DFT results

compound & system & functional & Voronoi atomic spin population ρ [electrons] \\
\hline
4H-silicon carbide & P replacing C adjacent to Sc replacing Si, 4H polytype, charge +1, spin 1/2, on the quasi-cubic site of C and the quasi-cubic site of Si, about Cs symmetry, nucleus: P with 3 Si at 2.14 to 2.16 Å and 1 Sc at 2.43 Å, part of the defect, 3.32 Å from the atom with the most spin & DD-PBE0 on HSE06 geometries & 0.007 \\
monoclinic hafnium dioxide & W replacing Hf adjacent to a vacant O site, charge +2, spin 1, on the O site with 3 Hf at a mean 2.08 Å, about C1 symmetry, nucleus: Hf with 7 O at 2.04 to 2.35 Å, 3.48 Å from the atom with the most spin & r²SCAN on HSE06 geometries & 0.006 \\